Calculated properties

Formula, Case, Functional, Remark, Height of the hydrogen atom over the uppermost atoms of the pristine surface [Å], d_min(H–Si) [Å], d_min(H–Ti) [Å], Nearest-neighbor H–H distance between this atom and the rest of the layer [Å], AIM atomic charge q_H [e]
transition state for diffusion of H into the Si-terminated C49-TiSi2(021) surface, "axes a < c < b, the most weakly bound atom of an adsorbed layer of 9.8 H atoms/nm² (8 per cell), with the others left on the surface, between its most stable site up to 2.37 Å deep and that 2.37 to 4.73 Å deep", rev-vdW-DF2, the real surface would probably be partly covered by its own adatoms; the saddle leads to a state with another adatom moved, -3.40, 1.73, 1.78, 3.64, -0.56